Computed values

Calculations on an isolated pair of neutral Ti and Rb atoms (lowest electronic state found, classical scattering by the repulsive part of the potential, by centre-of-mass energy) with scalar-relativistic CCSD(T) (remark: not checked against measurements; less sure, as one determinant describes the pair poorly) yield a transport cross section at 100 eV of 4.25 Å², a transport cross section at 300 eV of 2.52 Å² and a transport cross section at 1000 eV of 1.27 Å². With scalar-relativistic MP2, we obtain for the isolated neutral P–Fe diatomic system (CM-frame energies, classical scattering off the repulsive wall of the lowest electronic state found) (remark: not checked against measurements; far from CCSD(T), as second order isn't enough) a transport cross section at 100 eV of 2.82 Å², a transport cross section at 300 eV of 1.76 Å², a transport cross section at 1000 eV of 0.875 Å² and a transport cross section at 3000 eV of 0.403 Å². Calculations on the isolated neutral Sn–Hf diatomic system (CM-frame energies, classical scattering off the repulsive wall of the lowest electronic state found) with scalar-relativistic PBE0 (remark: not checked against measurements) yield a transport cross section at 100 eV of 5.54 Å², a transport cross section at 300 eV of 3.54 Å², a transport cross section at 1000 eV of 2.03 Å² and a transport cross section at 3000 eV of 1.14 Å². Calculations on the isolated neutral Mn–Hg diatomic system (CM-frame energies, classical scattering off the repulsive wall of the lowest electronic state found) with scalar-relativistic LDA (remark: not checked against measurements) yield a transport cross section at 100 eV of 4.59 Å², a transport cross section at 300 eV of 2.85 Å², a transport cross section at 1000 eV of 1.61 Å² and a transport cross section at 3000 eV of 0.887 Å².